| Formula | Symmetry | Case | Functional | Remark | Result |
|---|---|---|---|---|---|
| Ir$_{2}$InPb | P4/mmm | - | hybrid DFT (HSE06) | - | stiffness matrix element C13 140.9 GPa; stiffness matrix element C33 258.0 GPa; stiffness matrix element C44 15.06 GPa; Voigt-Reuss-Hill Poisson ratio ν$_{VRH}$ 0.405; longitudinal sound velocity v$_{l}$ (polycrystalline) 3.669 km s⁻¹; polycrystalline transverse sound velocity 1.466 km s⁻¹ |
| CsKS | P4$_{2}$/mmc | - | DFT (LDA) | - | V/N 36.4 Å^3/atom |
| InGa$_{2}$N$_{3}$ | Imm2 | +2% equibiaxial strain in (100) | GAM | - | V/N 13.9 Å^3/atom |
| CsAcSeS | P2/m | - | DFT-PBEsol | - | V/N 35.7 Å^3/atom |
| PbCaF$_{4}$ | P4/mmm | - | DFT (LDA) | - | harmonic mean of the directional hole effective masses 2.228 m₀ |
| CdSn3Se4 | P4/mmm | +1.5% shear strain between [100] and [001] | PET-OMat-S (machine-learned potential) | without LO-TO splitting | highest Γ-point phonon frequency 140 cm-1 |
| In2TeS4 | C2/m | - | HSE06+D3 | - | V/N 27.4 Å^3/atom |
| SrSbPO$_{6}$ | P312 | in the unit cell of SrSbAsO$_{6}$ | DFT (r2SCAN) | without LO-TO splitting | highest Γ-point phonon frequency 734 cm-1 |